Computed values

* bare α-quartz SiO2(0001), closed by siloxane bridges, band of the N-C stretch of CH2 bonded to C and N (mixed with the N-C stretch of CH3 bonded to N; the highest in wavenumber of 3 such; 3 modes per cell) at the reacting site after the step Hf(NEtMe)4 → Hf(NEtMe)3* + NEtMe*, 1.4 nm² cell: r2SCAN+rVV10 (remark: such values missed their lab check in r2SCAN+rVV10; the product may have lower forms) intensity-weighted mean harmonic frequency 1185 cm-1